First-principles data

Within r²SCAN, AlScCO in P63mc, #186 is found to have an RMS displacement per Cartesian direction of Sc atoms at 0 K of 4.0 pm and an RMS displacement per Cartesian direction of Sc atoms at room temperature of 6.1 pm.